Simulation summary

DFT-LDA predicts that Al4As3Ga2P3 in P3m1 has a calculated electronic band gap of 1.07 eV.
r2SCAN+D3(BJ) predicts that In2Al5As6Sb in R3m (-0.75% biaxial strain in the (0001) plane) has an E(ε) − E(0) of 1.284 meV/atom and a half-trace of the in-plane stress tensor (compression negative) of -1.126 GPa.
HSE06 hybrid DFT gives La2SiZn in Pmc21 a cell volume per atom of 27.0 Å³ per atom.
HSE06 hybrid DFT predicts that LiTaN2 in I-42d (on the lattice of LiVN2) has a calculated direct band gap of 3.678 eV.
DFT (PBEsol) predicts that As2O6Sr in C2/m has a total (electronic + ionic) dielectric constant of 25.1.
PBE0 predicts that ordered Ge0.5Si0.5C in P-4m2 has a calculated electronic band gap of 3.18 eV.
DFT-LDA predicts that O3Sn2 in C2/m (+1% biaxial strain in the (001) plane) has a calculated direct band gap of 1.264 eV.
r2SCAN meta-GGA gives Au2Pt in Immm (remark: without LO-TO splitting) a top zone-centre optical mode of 136 cm^-1.
HSE06+BSE predicts that scheelite-type CaO4W (+1.5% uniaxial strain along [001]) has an electron–hole binding energy of the lowest direct excitonic state of 1.529 eV, a lowest dipole-allowed exciton energy of 4.648 eV and a BSE refractive index at 589 nm of 2.012. Experiment gives unstrained CaO4W (tetragonal, I41/a) a refractive index of 1.92 (anisotropic).
r2SCAN meta-GGA gives tetragonal O2Zr (+1% uniaxial strain along [100]) an E(ε) − E(0) of 0.766 meV/atom and an axial stress under uniaxial loading (tensile positive) of 2.347 GPa.
SevenNet-l3i5 (machine-learned potential) gives ZrSiO4 in I41/amd (+1.5% biaxial strain in the (110) plane) an E(ε) − E(0) of 4.537 meV/atom and a half-trace of the in-plane stress tensor (compression negative) of 4.269 GPa.
HSE06 hybrid DFT gives CuHf2Nb2 in I4/mmm a formation enthalpy of -0.03 eV/atom.